Computed values

## clean (001) face of HfO2 in the monoclinic phase, surface Hf atom (bonded to 6 O, and to F of the adsorbate; 1.0 Å below the adsorbate-free surface's top heavy atom) beside reacted SiF4 (split into F3Si (on Hf and O) and F (on Hf)), at a coverage of 0.95/nm²
r2SCAN ΔSCF on r2SCAN+rVV10 geometries results
remark: its lab check passed, but had no case like this; the surface is metastable, as it has a lower form; other products may be lower; less sure for a transition metal in a compound
Hf 4f7/2 binding energy shift relative to the substrate peak: -0.02 eV
initial-state contribution to the Hf 4f7/2 core-level shift relative to the substrate peak: -0.18 eV
final-state component of the Hf 4f7/2 CLS (referenced to the substrate line): 0.16 eV